| Compound | Space group | Case | Method | Remark | Result | experiment |
|---|---|---|---|---|---|---|
| IrAgK2Cl6 | P-3m1, #164 | +1% uniaxial strain along [1-100], other dimensions held | r²SCAN | - | calculated band-gap energy 2.2 eV | - |
| Ga5AuTe8 | P-42m, #111 | - | HSE | - | calculated minimum direct band gap 0.961 eV | - |
| Zn2Au3Ta | P4/mmm, #123 | on the lattice of TaCu3Zn2 | r²SCAN | - | mean nearest-neighbour (NN) spacing 2.567 Å; average distance from the Au site to the atoms in its nearest-neighbour shell 2.719 Å | - |
| InAgRb2Cl6 | Fm-3m, #225 | on the lattice of Rb2AgGaCl6 | r²SCAN | - | static k value 9 | - |
| Cu2CdBaP2 | P-3m1, #164 | - | r²SCAN | - | near-Fermi-level density of states (DOS, window half-width ≈ 0.2 eV) 0.110 states/eV per atom | - |
| Mg4IrCuIn2 | P-6m2 | - | MACE-MPA-0 (machine-learned potential) | - | E_f -0.2 eV per atom | - |
| Al2TaHf | Cmmm, #65 | - | DFT-LDA | - | volume per atom 17 Å³/atom | - |
| Cd2Pb2S3Te | Pm, #6 | +3% uniaxial strain along [010] | SevenNet-0 (machine-learned potential) | - | elastic strain energy 1.673 meV/atom; uniaxial stress σ (positive in tension) 0.591 GPa | - |
| NbS2 | R-3m | -1.5% biaxial strain in the (0001) plane | TASK | - | calculated band-gap energy 0.0 eV | unstrained NbS2 (phase not stated): band gap = 0 eV (a metal, no gap) |
| GaCdInF6 | P312, #149 | +2.4% biaxial strain in the (0001) plane | r²SCAN | without LO-TO splitting | maximum zone-center phonon frequency (no LO-TO splitting) 497 1/cm | - |
| VZr2CN | C2, #5 | - | r2SCAN+SOC | - | volume per atom 13 Å³/atom | - |
| HfSrSi2O7 | Cmcm, #63 | - | r2SCAN+D3(BJ) | without LO-TO splitting | maximum zone-center phonon frequency (no LO-TO splitting) 1231 1/cm | - |
| Cu3Ta4 | P6/mmm, #191 | - | HSEsol | - | calculated band-gap energy 0.0 eV | - |
| perovskite gadolinium scandate | - | -3% uniaxial strain along [001], other dimensions held | r²SCAN | - | lowest ω_opt(Γ) (< 0 if imaginary) 88.29 1/cm | - |
| antiperovskite tetramanganese nitride | Pm-3m, #221 | at 12 GPa | PBEsol+SOC | doubtful | magnetization M 0.1 Bohr magnetons per atom | Mn4N (Pm-3m) at ambient pressure: saturation moment per atom = 0.24 μB (net moment per unit cell of Mn4N) |
| AuSrO2 | C2/m, #12 | - | PBEsol+D3 | - | calculated minimum direct band gap 1.718 eV | - |